First-principles data

| Compound | Space group | System | Theory | Remark | Result |
|---|---|---|---|---|---|
| Si$_6$C$_5$Ge | No. 6 | P substituting for C ($\mathrm{P_{C}}$) (site 5 of 5), 5% P | r2SCAN+rVV10 | - | density of states within about 0.4 eV of the Fermi level 0.103 states/eV per atom |
| VSnS2Se2 | P-3m1 | - | r²SCAN | - | density of states within about 0.4 eV of the Fermi level 0.316 states/eV per atom; spin polarisation near the Fermi level 82.22 %; largest spin moment on one atom 1.369 μB |
| AuCu4In | F-43m | neutral Au-on-In antisite, 24-atom cell | TASK | - | density of states within about 0.4 eV of the Fermi level 0.296 states/eV per atom |
| Sc$_3$Au$_2$Ga$_4$ | No. 12 | - | LDA | - | density of states within about 0.4 eV of the Fermi level 0.515 states/eV per atom |
| ordered NbW$_{0.5}$Mo$_{0.5}$ | No. 123 | neutral Nb vacancy ($\mathrm{V_{Nb}}$), 32-atom cell | GGA-PBEsol | - | density of states within about 0.4 eV of the Fermi level 0.751 states/eV per atom |
| epsilon-titanium(II) oxide | - | Ga substituting for Ti ($\mathrm{Ga_{Ti}}$) (6-fold site), 1 in 18 | HSE | - | density of states within about 0.4 eV of the Fermi level 0.103 states/eV per atom |
| Ti$_2$PBi | No. 194 | - | HSE | - | density of states within about 0.4 eV of the Fermi level 0.351 states/eV per atom |
| CaRhSi | No. 129 | As substituting for Si ($\mathrm{As_{Si}}$), 1 in 8 | LDA | - | density of states within about 0.4 eV of the Fermi level 0.531 states/eV per atom |
| Sn$_5$Ge$_7$ | No. 3 | neutral Sn vacancy ($\mathrm{V_{Sn}}$) (site 4 of 4), 24-atom cell | HSE | - | density of states within about 0.4 eV of the Fermi level 0.201 states/eV per atom |
| NiPd5Fe2 | I4/mmm | - | r²SCAN | - | density of states within about 0.4 eV of the Fermi level 0.701 states/eV per atom; spin polarisation near the Fermi level -57.09 %; largest spin moment on one atom 3.438 μB |
| NbCuIn$_2$ | No. 123 | neutral Nb vacancy ($\mathrm{V_{Nb}}$), 32-atom cell | r²SCAN | - | density of states within about 0.4 eV of the Fermi level 0.320 states/eV per atom |
| beta-ZrSi | Cmcm | Au substituting for Si, 1 in 12 | GGA-PBEsol | - | density of states within about 0.4 eV of the Fermi level 0.405 states/eV per atom |
| Zr6VSb2 | P31m | - | MS-PBEl | - | density of states within about 0.4 eV of the Fermi level 0.862 states/eV per atom |
| ScFeGe | No. 129 | Cr substituting for Fe ($\mathrm{Cr_{Fe}}$), 1 in 8 | GGA-PBEsol | - | density of states within about 0.4 eV of the Fermi level 0.939 states/eV per atom; spin polarisation near the Fermi level -24.69 %; net spin moment of the cell 10.97 μB; largest spin moment on one atom 1.732 μB |
| CaAuIn | No. 62 | - | LDA | - | density of states within about 0.4 eV of the Fermi level 0.473 states/eV per atom |
| Ca2VIr3 | P63/mmc | neutral V vacancy, 36-atom cell | HSE03 | - | density of states within about 0.4 eV of the Fermi level 0.542 states/eV per atom |
| Hf$_3$MoN$_4$ | No. 12 | - | SOGGA | - | density of states within about 0.4 eV of the Fermi level 0.411 states/eV per atom |
| CuPd$_5$AuSn | No. 38 | - | r²SCAN | - | density of states within about 0.4 eV of the Fermi level 0.426 states/eV per atom; energy of mixing from Cu6AuSn and Pd6AuSn in the P-6m2 structure -47.20 meV/atom |
| SrLaO$_4$ | No. 12 | - | r²SCAN | - | density of states within about 0.4 eV of the Fermi level 0.902 states/eV per atom; shear modulus (Hill average) 29.24 GPa; Young's modulus (Hill average) 77.85 GPa; Poisson's ratio (Hill average) 0.331; longitudinal speed of sound in a polycrystal 4.816 km/s; transverse speed of sound in a polycrystal 2.420 km/s |
| In3Al2P5 | C2/m | Zn substituting for Al, 1 in 6 | r2SCAN+rVV10 | - | density of states within about 0.4 eV of the Fermi level 0.414 states/eV per atom |
| Ta$_2$Nb$_2$Ru$_5$Co | No. 8 | - | r²SCAN | - | density of states within about 0.4 eV of the Fermi level 0.563 states/eV per atom; energy of mixing from Nb4Ru5Co and Ta4Ru5Co in the C2/m structure 0.585 meV/atom |
| L12 NbRu$_3$ | - | Au substituting for Ru ($\mathrm{Au_{Ru}}$), 1 in 24 | r2SCAN+SOC | - | density of states within about 0.4 eV of the Fermi level 0.987 states/eV per atom |
| Ta2WMo | Fm-3m | - | r²SCAN | - | density of states within about 0.4 eV of the Fermi level 0.733 states/eV per atom |
| TaNbMo$_5$P$_7$ | No. 156 | - | mBEEF | - | density of states within about 0.4 eV of the Fermi level 0.417 states/eV per atom |
| CaLaCo4 | F-43m | neutral La-on-Ca antisite, 24-atom cell | HSE | doubtful: the run may have ended in a false, metastable or unconverged electronic or spin state | density of states within about 0.4 eV of the Fermi level 0.540 states/eV per atom; spin polarisation near the Fermi level -51.49 %; net spin moment of the cell 17.48 μB; largest spin moment on one atom 1.772 μB |
| Si8C7Ge | Pmm2 | neutral C vacancy (site 3 of 5), 32-atom cell | PBEsol+D3(BJ)-ATM | - | density of states within about 0.4 eV of the Fermi level 0.097 states/eV per atom |
| Ni$_6$CuGe | No. 187 | neutral He interstitial ($\mathrm{He_{i}}$), 24-atom cell | r²SCAN | - | density of states within about 0.4 eV of the Fermi level 0.877 states/eV per atom; spin polarisation near the Fermi level -47.01 %; net spin moment of the cell 6.147 μB; largest spin moment on one atom 0.387 μB |
| SrCu$_4$As$_2$ | No. 136 | - | r²SCAN | - | density of states within about 0.4 eV of the Fermi level 0.226 states/eV per atom |
| Sr$_2$Au$_2$Ge$_3$ | No. 11 | - | vdW-DF3-opt1 | - | density of states within about 0.4 eV of the Fermi level 0.350 states/eV per atom |
| LaCoGa$_6$ | No. 123 | Ge substituting for Ga ($\mathrm{Ge_{Ga}}$) (next to 2 Co and 3 Ga), 1 in 24 | HISS | - | density of states within about 0.4 eV of the Fermi level 0.238 states/eV per atom |
| RuCo2Ni | P4/mmm | - | r2SCAN+rVV10 | - | density of states within about 0.4 eV of the Fermi level 0.867 states/eV per atom; spin polarisation near the Fermi level -29.09 %; largest spin moment on one atom 2.013 μB |
| HfMoSn$_2$Se$_8$ | - | Bi substituting for Sn ($\mathrm{Bi_{Sn}}$) in a sheet, 1 in 6 | GGA-PBEsol | doubtful: a reported test of magnetic order or of stability may not show what is said of it | density of states within about 0.4 eV of the Fermi level 0.380 states/eV per atom |